{"compound": "gas-phase abstraction Rh(EtCp)(CO)2 + Cl → Rh(cyclo[C(CH2CH2)CHCHCHCH])(CO)2 + HCl", "method": "transition-state theory with Eckart tunneling on PW6B95-D3(BJ)//ωB97X-D3(BJ)", "remark": "not checked against measurements; the pair may be trapped as a complex", "decadic logarithm of the reaction rate constant in cm³ per molecule per second at 100 °C in the high-pressure limit": -9.7, "decadic logarithm of the reaction rate constant in cm³ per molecule per second at 200 °C in the high-pressure limit": -10.1, "decadic logarithm of the reaction rate constant in cm³ per molecule per second at 300 °C in the high-pressure limit": -10.4, "decadic logarithm of the reaction rate constant in cm³ per molecule per second at 400 °C in the high-pressure limit": -10.6}
{"compound": "gas-phase abstraction WH2Cp2 + CF3 → WHCp2 + CHF3", "method": "transition-state theory with Eckart tunneling on r2SCAN-D4//ωB97X-D3(BJ)", "remark": "not checked against measurements; overstated, as the saddle lies below the reactants; strong spin-orbit coupling is left out", "decadic logarithm of the reaction rate constant in cm³ per molecule per second at 100 °C in the high-pressure limit": -12.3, "decadic logarithm of the reaction rate constant in cm³ per molecule per second at 200 °C in the high-pressure limit": -12.8, "decadic logarithm of the reaction rate constant in cm³ per molecule per second at 300 °C in the high-pressure limit": -13.1, "decadic logarithm of the reaction rate constant in cm³ per molecule per second at 400 °C in the high-pressure limit": -13.3}
{"compound": "ligand-exchange pathway from Al(CH3)2Cl + GeH4 to AlH(CH3)Cl + GeH3CH3 in the gas phase", "method": "transition-state theory with Eckart tunneling on r2SCAN-D4//ωB97X-D3(BJ)", "remark": "not checked against measurements", "decadic logarithm of the reaction rate constant in cm³ per molecule per second at 100 °C in the high-pressure limit": -29.6, "decadic logarithm of the reaction rate constant in cm³ per molecule per second at 200 °C in the high-pressure limit": -26.3, "decadic logarithm of the reaction rate constant in cm³ per molecule per second at 300 °C in the high-pressure limit": -24.0, "decadic logarithm of the reaction rate constant in cm³ per molecule per second at 400 °C in the high-pressure limit": -22.4}
{"compound": "the gas-phase protolysis Sn(CH3)3Cl + HCl → Sn(CH3)2Cl2 + CH4", "method": "transition-state theory with Eckart tunneling on CCSD(T)//ωB97X-D3(BJ)", "remark": "the same calculation in ωB97M-V missed its lab check on rates; its basis overbinds saddles with such heavy atoms, so the barrier is probably too low", "decadic logarithm of the reaction rate constant in cm³ per molecule per second at 100 °C in the high-pressure limit": -25.9, "decadic logarithm of the reaction rate constant in cm³ per molecule per second at 200 °C in the high-pressure limit": -23.3, "decadic logarithm of the reaction rate constant in cm³ per molecule per second at 300 °C in the high-pressure limit": -21.5, "decadic logarithm of the reaction rate constant in cm³ per molecule per second at 400 °C in the high-pressure limit": -20.3}
{"compound": "abstraction RhH(CO)4(g) + Cl(g) → Rh(CO)4(g) + HCl(g)", "method": "transition-state theory with Eckart tunneling on PW6B95-D3(BJ)//ωB97X-D3(BJ)", "remark": "not checked against measurements; in ωB97M-V at 300 °C it's limited by collisions, so only an upper bound; overstated, as the saddle lies below the reactants", "decadic logarithm of the reaction rate constant in cm³ per molecule per second at 100 °C in the high-pressure limit": -9.4, "decadic logarithm of the reaction rate constant in cm³ per molecule per second at 200 °C in the high-pressure limit": -9.3, "decadic logarithm of the reaction rate constant in cm³ per molecule per second at 300 °C in the high-pressure limit": -9.3, "decadic logarithm of the reaction rate constant in cm³ per molecule per second at 400 °C in the high-pressure limit": -9.3}
{"compound": "the gas-phase protolysis ReCl5 + (CH3)3CNH2 → Re((CH3)3CNH)Cl4 + HCl", "method": "transition-state theory with Eckart tunneling on PW6B95-D3(BJ)//ωB97X-D3(BJ) (ωB97X-V for some structures)", "remark": "the same calculation in ωB97M-V missed its lab check on rates; strong spin-orbit coupling is left out", "decadic logarithm of the reaction rate constant in cm³ per molecule per second at 100 °C in the high-pressure limit": -16.2, "decadic logarithm of the reaction rate constant in cm³ per molecule per second at 200 °C in the high-pressure limit": -16.0, "decadic logarithm of the reaction rate constant in cm³ per molecule per second at 300 °C in the high-pressure limit": -15.8, "decadic logarithm of the reaction rate constant in cm³ per molecule per second at 400 °C in the high-pressure limit": -15.7}
{"compound": "gas-phase reaction MoOClI3 + HI → MoOI4 + HCl", "method": "transition-state theory with Eckart tunneling on PW6B95-D3(BJ)//ωB97X-D3(BJ)", "remark": "the same calculation in ωB97M-V missed its lab check on rates; part of the path wasn't followed, so the barrier may be higher", "decadic logarithm of the reaction rate constant in cm³ per molecule per second at 100 °C in the high-pressure limit": -18.4, "decadic logarithm of the reaction rate constant in cm³ per molecule per second at 200 °C in the high-pressure limit": -17.5, "decadic logarithm of the reaction rate constant in cm³ per molecule per second at 300 °C in the high-pressure limit": -16.9, "decadic logarithm of the reaction rate constant in cm³ per molecule per second at 400 °C in the high-pressure limit": -16.5}
{"compound": "gas-phase reaction Hf(CH3O)(MeCp)2(CH3) + Si(NH2)4 → Hf(CH3O)(MeCp)(CH3)(NH2) + Si(NH2)3(cyclo[C(CH3)CHCHCHCH])", "system": "second reactant: a molecular model of an amino group; surface modeled: silicon nitride", "method": "transition-state theory with Eckart tunneling on PW6B95-D3(BJ)//ωB97X-D3(BJ)", "remark": "not checked against measurements; another of the model's groups binds in the highest saddle, which may lie too low", "decadic logarithm of the reaction rate constant in cm³ per molecule per second at 100 °C in the high-pressure limit": -33.6, "decadic logarithm of the reaction rate constant in cm³ per molecule per second at 200 °C in the high-pressure limit": -30.2, "decadic logarithm of the reaction rate constant in cm³ per molecule per second at 300 °C in the high-pressure limit": -27.9, "decadic logarithm of the reaction rate constant in cm³ per molecule per second at 400 °C in the high-pressure limit": -26.3}
{"compound": "gas-phase protolysis MoCp2Cl2 + HCOOH → Mo(HCOO)CpCl2 + CpH", "method": "transition-state theory with Eckart tunneling on ωB97M-V//ωB97X-D3(BJ)", "remark": "this method missed its lab check on rates; needs a change of spin, so may be far slower; another path, which needs no crossing of spins, may set the rate", "base-10 logarithm of the bimolecular rate constant in cm³ molecule⁻¹ s⁻¹ for the triplet path at 100 °C in the high-pressure limit": -30.9, "base-10 logarithm of the bimolecular rate constant in cm³ molecule⁻¹ s⁻¹ for the triplet path at 200 °C in the high-pressure limit": -27.6, "base-10 logarithm of the bimolecular rate constant in cm³ molecule⁻¹ s⁻¹ for the triplet path at 300 °C in the high-pressure limit": -25.3, "base-10 logarithm of the bimolecular rate constant in cm³ molecule⁻¹ s⁻¹ for the triplet path at 400 °C in the high-pressure limit": -23.6}
{"compound": "gas-phase protolysis WH2Cp2 + CH3C(O)OH → WH2(CH3C(O)O)Cp + CpH", "method": "transition-state theory with Eckart tunneling on PW6B95-D3(BJ)//ωB97X-D3(BJ)", "remark": "the same calculation in ωB97M-V missed its lab check on rates", "decadic logarithm of the reaction rate constant in cm³ per molecule per second at 100 °C in the high-pressure limit": -34.7, "decadic logarithm of the reaction rate constant in cm³ per molecule per second at 200 °C in the high-pressure limit": -30.5, "decadic logarithm of the reaction rate constant in cm³ per molecule per second at 300 °C in the high-pressure limit": -27.8, "decadic logarithm of the reaction rate constant in cm³ per molecule per second at 400 °C in the high-pressure limit": -25.9}
{"compound": "ligand-exchange pathway from SiH2I2 + SnCl4 to SiHClI2 + SnHCl3 in the gas phase", "method": "transition-state theory with Eckart tunneling on CCSD(T)//ωB97X-D3(BJ)", "remark": "not checked against measurements; its basis overbinds saddles with such heavy atoms, so the barrier is probably too low", "decadic logarithm of the reaction rate constant in cm³ per molecule per second at 100 °C in the high-pressure limit": -33.1, "decadic logarithm of the reaction rate constant in cm³ per molecule per second at 200 °C in the high-pressure limit": -29.4, "decadic logarithm of the reaction rate constant in cm³ per molecule per second at 300 °C in the high-pressure limit": -27.0, "decadic logarithm of the reaction rate constant in cm³ per molecule per second at 400 °C in the high-pressure limit": -25.3}
{"compound": "gas-phase ligand swap Hf(N(CH3)2)4 + BCl3 → Hf(N(CH3)2)3Cl + BCl2N(CH3)2", "method": "transition-state theory with Eckart tunneling on PBE0-D3(BJ)//ωB97X-D3(BJ)", "remark": "not checked against measurements; in ωB97M-V at 300 °C it's limited by collisions, so only an upper bound; overstated, as the saddle lies below the reactants", "decadic logarithm of the reaction rate constant in cm³ per molecule per second at 100 °C in the high-pressure limit": -9.6, "decadic logarithm of the reaction rate constant in cm³ per molecule per second at 200 °C in the high-pressure limit": -9.6, "decadic logarithm of the reaction rate constant in cm³ per molecule per second at 300 °C in the high-pressure limit": -9.5, "decadic logarithm of the reaction rate constant in cm³ per molecule per second at 400 °C in the high-pressure limit": -9.5}